Compound  Space group  Method  Remark  Result
hexagonal Y$_{3}$Sc$_{3}$NiTe$_{2}$  P$\bar{6}$2m  r2SCAN  -  computed E$_{gap}$ with SO coupling 0.00 eV
tetragonal BaZn$_{2}$SnBi  P4/nmm  r2SCAN+rVV10  -  avg. Bader charge (Ba) 1.27 e; avg. Bader charge (Zn) -0.05 e; avg. Bader charge (Sn) -0.67 e; avg. Bader charge (Bi) -0.51 e
cubic CaAu$_{4}$As  F$\bar{4}$3m  r2SCAN  -  λ$_{dip}$ (reflectance) 490 nm; dip reflectance 47 %
NiCo2PdTe6  R3  r2SCAN  -  density of states at the Fermi level 0.49 per eV per atom
Sc8Co2Ru  C2/m  r2SCAN  -  Sc 3d PDOS at E$_{F}$ (states/eV/Sc atom) 0.83; Co 3d PDOS at E$_{F}$ (states/eV/Co atom) 0.50; Ru 4d PDOS at E$_{F}$ (states/eV/Ru atom) 0.17
tetragonal ZrNi$_{12}$  I4/mmm  r2SCAN  -  Zr 4d PDOS at E$_{F}$ (states/eV/Zr atom) 0.44; Ni 3d PDOS at E$_{F}$ (states/eV/Ni atom) 1.19
monoclinic Bi$_{3}$Te$_{2}$Se$_{2}$  C2/m  r2SCAN+rVV10  -  density of states at the Fermi level 0.38 per eV per atom
rhombohedral Y$_{2}$Ni$_{3}$Rh  R$\bar{3}$m  r2SCAN  -  real part ε$_{1}$ of the complex permittivity for 633 nm light -1.4; imaginary dielectric function ε$_{2}$(633 nm) 26
triclinic NaHgBr$_{3}$  P$\bar{1}$  r2SCAN+rVV10  -  mean atomic volume 30 Å³ per atom
orthorhombic HfMoAl  Amm2  r2SCAN  -  closest Mo–Mo contact distance 2.55 Å; closest Al–Al contact distance 2.58 Å; d$_{NN}$(Mo–Al) 2.59 Å; d$_{NN}$(Hf–Al) 3.04 Å
orthorhombic La$_{2}$RhSn$_{4}$  Amm2  r2SCAN  -  interband imaginary permittivity ε″ at 0.5 eV 41; interband imaginary permittivity ε″ at 0.75 eV 36; interband imaginary permittivity ε″ at 1 eV 20; interband imaginary permittivity ε″ at 1.25 eV 17; interband imaginary permittivity ε″ at 1.5 eV 20; interband imaginary permittivity ε″ at 2 eV 18
orthorhombic AgMnCrS$_{4}$  Imma  r2SCAN  metallic, and in good metals electrons carry most of the heat  ratio of bulk to shear moduli (K/G) 3.11; longitudinal wave velocity 5.23 km s⁻¹; speed of sound (transverse waves) 2.48 km s⁻¹; v$_{m}$ 2.79 km s⁻¹; Debye temperature T$_{D}$ 314 K; minimum lattice contribution to the thermal conductivity 0.81 W m-1 K-1